## TiAlN2 in I4_1/amd, argon trapped by the aluminum vacancy, Ar coordinated by 6 N + 3 Ti + 5 Al, one Ti relocated to an Al site
r²SCAN results
d_min(Ar-N): 2.33 Å
d_min(Ar-Ti): 2.76 Å
d_min(Ar-Al): 2.84 Å
d(Ar–V_Ti) with the vacancy at the nearest ideal Ti site: 0.19 Å